Simulation summary

DFT-r2SCAN predicts that an C atom in an interstitial position near the boundary between nitrided SiO2 and 4H-SiC polar faces (0.4 Å into the 4H-SiC from interface 1, the Si face, (0001), of 4H-SiC against nitrided SiO2, bonded to 4 Si at charge +2, bonded to 4 Si at charge -2) (remark: one site in one model; shallow levels aren't counted; the defect moves or rebonds away from this site) has a favoured charge state with the Fermi energy at the 4H-SiC VBM of 1 e and an equilibrium charge state at EF = EC in 4H-SiC of -2 e.